DFT results

Ti2N2S (Cmc21), (010) surface, 5.9 Å film by DFT-r2SCAN -> surface energy 1.27 J/m2